Simulation summary

SrY2Te4 (P2/m) by the study of doping limits (r2SCAN+rVV10, against HSE06's band edges) → n-type doping limit below the CBM -0.45 eV, E_F − E_V at the p-type doping limit 0.40 eV
Mo2AlGe3 (P1) by r²SCAN → formation energy -0.19 eV/atom
Fe3CrV4O16 (C2) by r2SCAN+U → formation energy -2.13 eV/atom
triclinic AgCoF6 (P-1) by r2SCAN+U → maximum local magnetic moment 2.97 Bohr magnetons, μ_0M_s 0.00 T, energetic preference for ferromagnetism over the lowest-lying alternative ordering -3 meV per magnetic atom